DFT results

* cobalt replacing aluminum at a Σ9 (221)/[1-10] symmetrical tilt grain boundary in RuAl with the CsCl structure, solute coverage 1.25 atoms/nm²: PBEsol (remark: the functionals differ on the solute's moment) local magnetic moment on the Co solute 1.09 μ_B
* Co-decorated Σ17 (410)[001] symmetric tilt GB in face-centred cubic Cu, substitutional at Cu site, 3.79 solute atoms/nm²: PBEsol local magnetic moment on the Co solute 1.66 μ_B